formula & space group & system & functional & remark & result \\
\hline
AuGaOY$_4$ & P2$_1$/m & neutral gallium antisite on the yttrium site (next to 1 O), 28-atom supercell & r2SCAN & - & largest atomic shift in the host crystal 0.316 Å \\
Ru$_2$Ta & I4$_1$/amd & - & PET-OMat-S (machine-learned potential) & - & modulus of rigidity (Hill average) 84.55 GPa; Young's modulus (Voigt–Reuss–Hill average) 228.0 GPa; c$_{11}$ 321.0 GPa; c$_{12}$ 232.9 GPa; c$_{13}$ 198.9 GPa; c$_{33}$ 355.6 GPa \\
In2SnBr2I2 & C2/m & (110) surface, 12.4 Å film & HSE06 & - & theoretical band-gap energy 2.4 eV \\
CrFe$_8$Ge$_3$ & P$\bar{1}$ & mid pair & MACE-MPA-0 (machine-learned potential) & doubtful: the cell, or its vacuum, may be too small for this result & defect pairing energy (negative when pairing is favourable) -0.045 eV \\